DFT results

C4H10N2O4 [Pccn] (+2% biaxial strain in the (010) plane) was studied in HSE06+D3(BJ) (remark: doubtful), where its hole effective mass m_h* harmonically averaged over directions equals 3.189 m_0.
RhCo3Ag3Pt [P-4m2] was studied in PBEsol, where its enthalpy of formation equals 0.29 eV/atom.